isolated slab with 6 metal-atom layers built from bulk ferroelectric Pca21 HfO2 in the (001) orientation, polar axis along c, 1×2 cell, F⁻ adsorption on the positive face and F-for-O substitution on the negative face, 1 of each per 52 Å² cell | r²SCAN+rVV10 (remark: not checked against measurements; includes the effect of the field from its faces' net charge) | excess stress per face along the cell's 5.01 Å edge (positive if tensile) -1.68 N/m | excess stress per face perpendicular to the cell's 5.01 Å edge (positive if tensile) 2.42 N/m | magnitude of the shear excess stress per face along the cell's 5.01 Å edge 1.10 N/m